Formula & Space group & Case & Functional & Remark & Result \\
\hline
KLi2LuSb2 & P-3m1 & (11-20) surface, 6.9 Å film & r2SCAN meta-GGA & - & electron affinity χ 2.47 eV \\
IrNbNi4 & F-43m & neutral antisite iridium on the niobium sublattice, 24-atom cell, from the pure elements & rVV10 & doubtful: it includes the strain energy of another functional's geometry & formation energy E_f 2.14 eV \\